{"formula": "Mn2SbAs", "sg": "P-6m2", "xc": "r2SCAN meta-GGA", "real part of the dielectric constant at a wavelength of 633 nm": -5.7, "absorptive part ε_2 of the complex permittivity for 633 nm light": 13}
{"formula": "Ca5Rh2Sb", "sg": "I4/mcm", "xc": "r2SCAN meta-GGA", "computed energy gap including spin-orbit interaction [eV]": 0.00}